Simulation summary

| compound | symmetry | method | remark | result |
|---|---|---|---|---|
| 1L-PbO/1L-WSi2N4 | - | r2SCAN+rVV10 with HSE06 band edges | this method failed a lab check: barrier for holes | hole barrier from the lower sheet into the upper -0.420 eV |
| MgAu(100)/IrF3(01-12) stack, coincidence cell 2 | - | r2SCAN+rVV10 with HSE06 band edges | this method failed a lab check: a barrier's change between two metals on one substrate | electron barrier 2.07 eV; hole barrier 1.16 eV |
| Pnma Sr2Si(100) on P63/mmc MoTe2(0001) | - | r2SCAN+rVV10 with HSE06 band edges | - | valence offset (film less substrate) 0.804 eV; conduction offset (film less substrate) 0.387 eV |
| interface of AlAs0.75P0.25 with Zn0.1875Cd0.8125S, strained to GaAs (110) | - | HSE06 + spin-orbit coupling | - | hole barrier from the first layer into the second 0.907 eV; computed first layer's gap 1.98 eV; computed second layer's gap 2.23 eV |
| Pm-3m LaPd3(111) on P63/mmc InGaO3(0001) | - | r2SCAN+rVV10 | - | shortest distance across 2.16 Å; interface dipole -1.14 eV |
| BaSe3(100) deposited on ZnTe(111)B | - | r2SCAN+rVV10 with HSE06 band edges | - | valence offset (film less substrate) -0.587 eV; conduction offset (film less substrate) -0.764 eV |
| ScCu2Al | Fm-3m | r2SCAN+rVV10 | - | work of adhesion to MgO(001) by r2SCAN+rVV10 1.42 J/m² |
| R-3m NaInS2(10-14) on Fd-3m MgAl2O4(110) | - | r2SCAN+rVV10 with HSE06 band edges | - | valence offset (film less substrate) 2.13 eV; conduction offset (film less substrate) -2.33 eV |
| ML SnO contacted by NiSi2(111) | - | r2SCAN+rVV10 with HSE06 band edges | this method failed a lab check: a barrier's change between two contacts, against spectra | electron barrier 1.64 eV; hole barrier 2.35 eV |
| Cd3Te2S | P3m1 | DFT-r2SCAN | - | formation energy -0.6 eV per atom |
| TaRu(111)/BiGaO3(001) | - | r2SCAN+rVV10 | - | shortest distance across 1.91 Å; interface dipole -0.392 eV |
| CuAl(11-2)/RbLaS2(10-14) | - | r2SCAN+rVV10 | this method failed a lab check: work of separation | work of separation 0.914 J/m² |
| AlGaAs2(100) [zincblende (110)] deposited on Na3AgO2(112) | - | r2SCAN+rVV10 with HSE06 band edges | - | valence offset (film less substrate) 0.258 eV; conduction offset (film less substrate) -0.287 eV |
| P63/mmc La(0001) on Pmc21 AlGaN2(010) [wurtzite (10-10)] | - | r2SCAN+rVV10 | - | shortest distance across 2.53 Å; interface dipole -0.762 eV |
| Pnma Ru4Si3(001) on Pnnm CuSe2(001) | - | r2SCAN+rVV10 | - | work of separation 2.14 J/m²; shortest distance across 2.30 Å; contact potential -0.599 eV |
| ScS(100)/ZrSe2(0001) | - | r2SCAN+rVV10 | - | shortest distance across 2.71 Å; interface dipole -2.43 eV |
| SrTe(100)/MoSe2(0001) | - | r2SCAN+rVV10 | - | work of separation 0.328 J/m²; shortest distance across 3.52 Å; interface dipole -0.205 eV |
| ML SnSe contacted by 1T-TaS2 | - | r2SCAN+rVV10 with HSE06 band edges | this method failed a lab check: a barrier's change between two contacts, against spectra | electron barrier 1.45 eV; hole barrier 0.0921 eV |
| Zr2IrZn | Fm-3m | DFT-PBEsol | - | density 10.32 g/cm³; energy above competing phases 108 meV/atom; states at Fermi level 0.86 per eV per atom |
| Al(111)/Te(10-10), coincidence cell 2 | - | r2SCAN+rVV10 | this method failed a lab check: work of separation | work of separation 0.792 J/m² |
| Ag3AsS4(010)/Y3TaO7(110) | - | r2SCAN+rVV10 | - | work of separation 0.876 J/m²; shortest distance across 2.25 Å; interface dipole 1.11 eV |
| 1L-MgPSe3/1L-SnS | - | r2SCAN+rVV10 with HSE06 band edges | - | electron barrier from the lower sheet into the upper -0.612 eV |
| Cu(110)/CdSnAs2(110) | - | r2SCAN+rVV10 | this method failed a lab check: work of separation | work of separation 2.05 J/m² |
| Ag(111)/Gd2Sn2O7(110) | - | r2SCAN+rVV10 | - | shortest distance across 2.28 Å; interface dipole 0.292 eV |